Formula & Space group & System & Functional & Result \\
\hline
monoclinic Sr₂TaN₃ & No. 15 & calculated at 300 K & DFT-r2SCAN & κ_L along a 2.6 W/m-K; phonon thermal conductivity along b 2.1 W/m-K; lattice part of the thermal conductivity along c 2.0 W/m-K \\
alpha-Sr₂Cu(BO₃)₂ & - & calculated at 600 K & DFT-r2SCAN & phonon thermal conductivity (κ_ph) 1.9 W/m-K; isotopically pure lattice thermal conductivity 2.0 W/m-K; lattice thermal conductivity at a crystallite size of 100 nm 1.6 W/m-K; lattice heat diffusivity 0.66 mm²/s; volumetric heat capacity at constant volume 2.92 MJ/(m³ K); heat-capacity-weighted anharmonic phonon linewidth as a percentage of frequency 5.1 \\